Simulation summary

* Ge6SiC [P3m1]: LDA density of states within about 0.2 eV of the Fermi energy 0.063 states/eV per atom
* chromium manganese arsenide (CrMnAs2) [Pmn21, no. 31]: MACE-MPA-0 (machine-learned potential) mean atomic volume 15.1 Å³ per atom
* calcium silver germanide (CaAg2Ge2) [I4/mmm, no. 139], +3% biaxial strain in the (001) plane: PBEsol density of states within about 0.2 eV of the Fermi energy 0.301 states/eV per atom, E_strained − E_unstrained 8.993 meV atom⁻¹, average of the two in-plane principal stresses (tension taken as positive) 2.367 GPa
* Sn4S6SeTe [P3m1]: rev-vdW-DF2 formation energy -0.41 eV per atom
* ZnMn2GeO6 [R3, no. 146]: r²SCAN formation energy -1.94 eV per atom
* La-Pd-Rh compound La4Pd3Rh [P-1, no. 2], -1% biaxial strain in the (001) plane: HSE06 calculated E_g 0.00 eV
* Rh2Pt4In7Sn [Pm], +0.8% uniaxial strain along [100]: r²SCAN mean atomic volume 20.9 Å³ per atom
* ZrSeTe [I212121, no. 24]: B1WC calculated E_g 1.87 eV
* barium palladium sulfide (BaPdS3) [P63/mmc, no. 194]: PBEsol mean atomic volume 22.1 Å³ per atom
* Pd-Co-Pt-Ni compound Pd2Co3Pt2Ni [I-4m2, no. 119]: PBEsol mass density 13.61 g/cm³, avg. NN distance r_NN 2.597 Å, cell length a 3.755 Å, c-axis length 14.52 Å, avg. NN distance at the Pd site (12 neighbors) 2.626 Å
* LaScOS2 [P4/nmm, no. 129]: r²SCAN mass density 4.305 g/cm³, avg. NN distance r_NN 2.408 Å, cell length a 3.899 Å, c-axis length 13.40 Å, average distance from the S site to its first coordination shell 2.686 Å
* ordered HgSe0.5S0.5 [P-4m2, no. 115]: r²SCAN cell length a 4.287 Å, c-axis length 6.069 Å, mass density 7.625 g/cm³, avg. NN distance r_NN 2.606 Å